Computed values

Calculations on the tin impurity atom on the (0001) facet of ruthenium (Ru) (space group P6_3/mmc) (close-packed B step with a triangular microfacet, on unreconstructed stepped (01-19) with terraces averaging 10.5 Å wide between alternating A- and B-type steps, one Sn every 8.1 Å along the step) with DFT-PBEsol (remark: not checked against measurements) yield an E_terrace − E_step (total energies at the most stable site of each kind, positive if the step is preferred) of 0.37 eV, a change in step energy per unit length on moving Sn from the terrace to the step of -46 meV/Å, a log₁₀(θ_step/θ_terrace) for the most favorable step and terrace sites in the dilute Boltzmann limit at 25 °C of 6.3, a log₁₀(θ_step/θ_terrace) for the most favorable step and terrace sites in the dilute Boltzmann limit at 200 °C of 4.0 and a log₁₀(θ_step/θ_terrace) for the most favorable step and terrace sites in the dilute Boltzmann limit at 400 °C of 2.8.
With DFT-PBEsol, we obtain for the tin impurity atom on the (111) facet of copper (Cu) (space group Fm-3m) (unreconstructed stepped (332) surface with 11.7 Å wide terraces separated by close-packed, {111}-microfaceted B steps, one Sn every 7.6 Å along the step direction) (remark: not checked against measurements; sensitive to the k-mesh) an E_terrace − E_step (total energies at the most stable site of each kind, positive if the step is preferred) of 0.24 eV, a change in step energy per unit length on moving Sn from the terrace to the step of -31 meV/Å, a log₁₀(θ_step/θ_terrace) for the most favorable step and terrace sites in the dilute Boltzmann limit at 25 °C of 4.0, a log₁₀(θ_step/θ_terrace) for the most favorable step and terrace sites in the dilute Boltzmann limit at 200 °C of 2.5 and a log₁₀(θ_step/θ_terrace) for the most favorable step and terrace sites in the dilute Boltzmann limit at 400 °C of 1.8.
With r2SCAN+rVV10 on rescaled PBEsol geometries, we obtain for the O adatom on the (111) surface of rhodium (Rh) (space group Fm-3m) (close-packed A step (square microfacet), unreconstructed vicinal (557) surface, terrace width 13.1 Å, one O per 8.0 Å of step length) (remark: not checked against measurements; run without spin, though the metal is nearly magnetic) an E_terrace − E_step (total energies at the most stable site of each kind, positive if the step is preferred) of 0.15 eV, a change in step energy per unit length on moving O from the terrace to the step of -19 meV/Å, a log₁₀(θ_step/θ_terrace) for the most favorable step and terrace sites in the dilute Boltzmann limit at 25 °C of 2.6, a log₁₀(θ_step/θ_terrace) for the most favorable step and terrace sites in the dilute Boltzmann limit at 200 °C of 1.6 and a log₁₀(θ_step/θ_terrace) for the most favorable step and terrace sites in the dilute Boltzmann limit at 400 °C of 1.1.
Calculations on the tin impurity atom on the (110) facet of molybdenum (Mo) (space group Im-3m) ((5 4 -1) vicinal without reconstruction, 11.5 Å wide terraces separated by steps running along [1-11], Sn–Sn spacing 8.1 Å parallel to the steps) with r2SCAN+rVV10 on rescaled PBEsol geometries (remark: not checked against measurements) yield an E_terrace − E_step (total energies at the most stable site of each kind, positive if the step is preferred) of 0.25 eV, a change in step energy per unit length on moving Sn from the terrace to the step of -30 meV/Å, a log₁₀(θ_step/θ_terrace) for the most favorable step and terrace sites in the dilute Boltzmann limit at 25 °C of 4.2, a log₁₀(θ_step/θ_terrace) for the most favorable step and terrace sites in the dilute Boltzmann limit at 200 °C of 2.6 and a log₁₀(θ_step/θ_terrace) for the most favorable step and terrace sites in the dilute Boltzmann limit at 400 °C of 1.9.